aqueous [AuCl(OH)]⁻, linear, singlet; B3LYP-D4/C-PCM with 12 explicit outer waters; mean distance from gold to the coordinated chlorine atoms: 2.319 Å; average Au–O(hydroxide) bond length: 2.034 Å; H-bond count with outer waters (solute as donor): 1; number of HOH···solute hydrogen bonds from the outer waters: 4